Simulation summary

Crystal  Space group  System  Functional  Result
YSc4Hf  Amm2  Ta substituting for Y, 1 in 6  r2SCAN+SOC  density of states within about 0.4 eV of the Fermi level 1.387 states/eV per atom
CaLa2CBi  #123  neutral Bi-on-Ca antisite defect, calculated in a cell of 30 atoms  DFT (PBEsol)  density of states within about 0.4 eV of the Fermi level 0.437 states/eV per atom
Nb5Ba2O9  #123  Gd on the Ba site, substitution level 1/4  HSE06 hybrid DFT  density of states within about 0.4 eV of the Fermi level 0.130 states/eV per atom; spin polarisation near the Fermi level 7.51 %; net spin moment of the cell 7.445 μB; largest spin moment on one atom 6.954 μB
Ta3Si5C8  #6  -  r2SCAN+SOC  density of states within about 0.4 eV of the Fermi level 0.312 states/eV per atom
WRuO5  #38  -  HSE06 hybrid DFT  density of states within about 0.4 eV of the Fermi level 0.157 states/eV per atom
Pd3Sb2  #72  -  HSEsol  density of states within about 0.4 eV of the Fermi level 0.315 states/eV per atom
Bi2RhZr6  #189  Ge on the Bi site, substitution level 1/6  r2SCAN+rVV10  density of states within about 0.4 eV of the Fermi level 0.796 states/eV per atom
Cu2LaSb2  #67  -  r2SCAN+SOC  density of states within about 0.4 eV of the Fermi level 0.270 states/eV per atom